Computed values

Q: What does DFT (PBEsol) give for a Ge-on-Si substitution (next to 2 Co, 2 Ni and 6 Si) in Ni₃CoSi₈ (Cmmm, no. 65) (12.5% Ge doping)?
A: The lattice parameter along the a axis is 7.629 Å, the lattice parameter b is 10.76 Å, the c-axis length is 3.818 Å, the average of the 10 shortest interatomic distances from the doping site is 2.561 Å and the atomic volume change ΔΩ/Ω_0 is 2.195 %.

Task: estimate the DFT (PBEsol) result for a (110) film of AuIn (about 8 Å thick).
Answer: density of states within about 0.2 eV of the Fermi energy 0.295 states/eV per atom

Q: What does optB88-vdW give for a neutral vacant Se site (site 4 of 4) in Ga₃InSe₄ (P3m1, no. 156) (32-atom cell, μ_i = μ_i(pure element)) (remark: doubtful: it includes the strain energy of another functional's geometry)?
A: The ΔE_f is 1.65 eV.

Q: What does DFT (PBEsol) give for a nanosheet of CrTiBr₃Cl₃ (remark: doubtful: the gap is so narrow that the bands may be crossed or inverted)?
A: The theoretical band-gap energy is 0.08 eV.

Task: estimate the PW91 result for the (010) surface of In2GaAlSb4 (Cm) (6.8 Å film).
Answer: electron affinity 4.37 eV

Task: estimate the DFT (PBE) result for a Zn-on-Ni substitution in Ni₂LaP₂ (I4/mmm, no. 139) (sublattice concentration 1/10).
Answer: lattice parameter along the a axis 3.932 Å, c-axis length 10.51 Å, average of the 4 shortest interatomic distances from the doping site 2.403 Å and atomic volume change ΔΩ/Ω_0 4.719 %

Task: estimate the PW91 result for neutral Si on the Nb site in C11b NbSi₂ (27-atom simulation cell).
Answer: density of states within about 0.4 eV of the Fermi energy 0.359 states/eV per atom

Q: What does r2SCAN meta-GGA give for a (001) slab of RhRu (C2/m, no. 12) (12.3 Å thick layer)?
A: The mean distance to the closest neighbouring atom is 2.612 Å, the slab thickness d between the centres of the outermost atoms is 10.56 Å and the closest atom–atom distance is 2.593 Å.